Calculated properties

[r2SCAN] Ta5As4 [I4/m, #87]: shear modulus = 80 GPa, Young's modulus = 200 GPa